Calculated properties

According to r²SCAN, cubic Li3SbO4 in No. 218 has a computed E_g^dir of 3.057 eV.
According to MS0, triclinic C8H16N2O8S2 in No. 2 has a computed E_g^dir of 3.989 eV.
At the DD-RSH-CAM level, cubic LuGaO3 in No. 221 shows a computed E_g^dir of 6.416 eV.
At the HSE06 level, monoclinic ScInSe3 in No. 10 shows a computed E_g^dir of 0.917 eV and a direction-averaged hole mass m_h (harmonic mean) of 0.839 m_e.
According to optB88-vdW, monoclinic SrSe2 in No. 15 (remark: doubtful: differences from other cells or methods may come from unequal k-meshes, smearings or other settings) has a computed E_g^dir of 0.372 eV.
At the r²SCAN level, trigonal SnSeO in No. 144 (-1% biaxial strain in the (0001) plane) shows a computed E_g^dir of 1.751 eV.
At the HSE06 level, monoclinic In4SiS4 in No. 9 shows a computed E_g^dir of 1.037 eV.
According to TASK, rhombohedral BaCaBiBr in No. 166 has a computed E_g^dir of 3.171 eV.
At the HSE06 level, orthorhombic Rb4Al5In in No. 44 (-1% biaxial strain in the (001) plane) shows a computed E_g^dir of 0.644 eV.
At the HSE06 level, scheelite-type YVO4 in I41/a (-3% uniaxial strain along [001]) shows a computed E_g^dir of 4.467 eV, an energy relative to the unstrained structure of 6.035 meV per atom and an applied uniaxial stress (σ > 0 for tension) of -5.417 GPa. In experiments on unstrained YVO4 (I41/amd), the band gap is 3.5 eV.
At the HSE06+D3 level, triclinic C10H12N2O4 in No. 2 shows a computed E_g^dir of 5.332 eV.
According to HSE06, stannite Cu2CdGeSe4 in No. 121 (-4.5% biaxial strain in the (100) plane) has a computed E_g^dir of 0.855 eV, an energy relative to the unstrained structure of 20.89 meV per atom and a ⟨σ_∥⟩ (tension positive) of -3.240 GPa. When unstrained Cu2CdGeSe4 (α, stannite type, I-42m) is measured, the band gap is 1.2 eV.